1. thorium oxysulfide (ThOS) (space group P4/nmm): r²SCAN wavenumber of the most intense infrared band 173 cm^-1, intensity of the strongest IR band 947 km/mol, sum of infrared (IR) band intensities 2942 km/mol, wavenumber of the highest-lying longitudinal polar phonon 580 cm^-1